Simulation summary

At the harmonic transition-state theory on rev-vdW-DF2 level, the elementary step Rh(acac)(CO)₂* → Rh(CH₃C(O)CHC(CH₂)O)(CO)₂* + H* on B-precovered Rh(211) (11.2 B/nm²) (1.78 nm² cell, acac: acetylacetonate) (remark: this method missed its lab check on clean surfaces' barriers; the surface itself rearranges; may be too fast, as any rise to the separated fragments isn't counted) shows a log10(k1/s⁻¹), forward step, T = 200 °C of 8.3, a log10(k1/s⁻¹), forward step, T = 300 °C of 9.0 and a log10(k1/s⁻¹), forward step, T = 400 °C of 9.5.
At the harmonic transition-state theory on RPBE//rev-vdW-DF2 level, IrCl(CO)₃* dissociation to Ir(CO)₃* + Cl* on O/Ir(111) with 7.8 O atoms/nm² (1.03 nm² cell) (remark: may be too fast, as any rise to the separated fragments isn't counted) shows a log10(k1/s⁻¹), forward step, T = 200 °C of 4.7, a log10(k1/s⁻¹), forward step, T = 300 °C of 6.1, a log10(k1/s⁻¹), forward step, T = 400 °C of 7.1 and a log10 of the reactive sticking probability at 300 °C, assuming no blocking by the layer of -12.3.
At the harmonic transition-state theory on RPBE//rev-vdW-DF2 level, the reaction SiH₃CH₃* → SiH₂CH₃* + H* on Si-terminated CoSi₂(111) precovered with 0.7 iPr-dad per nm² (1.49 nm² cell, iPr-dad: 1,4-diisopropyl-1,4-diazabutadiene) (remark: DFT didn't follow the whole path; an earlier saddle may be higher; the reactant is unbound in this method, so this means little) shows a log10(k1/s⁻¹), forward step, T = 200 °C of 8.5, a log10(k1/s⁻¹), forward step, T = 300 °C of 9.0 and a log10(k1/s⁻¹), forward step, T = 400 °C of 9.3.
At the harmonic transition-state theory on r2SCAN+rVV10//rev-vdW-DF2 level, CH₃CH₂OH* dissociation to CH₂CH₂OH* + H* on I/Mo(110) with 5.3 I atoms/nm² (1.12 nm² cell) (remark: the same calculation in rev-vdW-DF2 missed its lab check on clean surfaces' barriers; the layer rearranges into a higher form than its reference, and a lower one may exist; the barrier may be too high, as the path starts above the reactants' lowest state) shows a log10(k1/s⁻¹), forward step, T = 200 °C of 0.1, a log10(k1/s⁻¹), forward step, T = 300 °C of 2.0 and a log10(k1/s⁻¹), forward step, T = 400 °C of 3.4.